Simulation summary

At the HSE06 hybrid DFT level, a F–C defect pair (F_O–C_O) in alpha-Al2O3 (charge +1, spin 1, about C1 symmetry, nucleus: O with 4 Al at 1.86 to 1.98 Å, 2.72 Å from the atom with the most spin) (remark: the ground state is unsure) shows a net p spin on the atom (in its PAW sphere) of 0.029 electrons.

According to HSE06 hybrid DFT, Si on Hf's site next to a vacancy of O in HfO2 (Pca21) (charge -3, spin 1/2, on the O site with 3 Hf at a mean 2.10 Å, about C1 symmetry, nucleus: O with 4 Hf at 2.14 to 2.23 Å, 3.47 Å from the atom with the most spin) (remark: the electron may be partly the host's own) has a net p spin on the atom (in its PAW sphere) of 0.019 electrons.